Calculated properties

r²SCAN run on PtVSi (F-43m) finished: DOS within ~0.2 eV of EF = 0.647 states/eV per atom, ⟨vF⟩ = 1.889 10⁵ m/s, spin polarization around the Fermi energy = 100 %, highest spin magnetic moment among all atomic sites = 1.084 μ_B
GGA-PBE run on Sn2NiPdCu4 (Pmm2), -3% equibiaxial strain in (001) finished: DOS within ~0.2 eV of EF = 0.374 states/eV per atom
GGA-PBEsol run on CoNiGeSi (Pm) finished: DOS within ~0.2 eV of EF = 0.379 states/eV per atom
DFT-LDA run on Al4AgPd (P4/mmm) finished: DOS within ~0.2 eV of EF = 0.331 states/eV per atom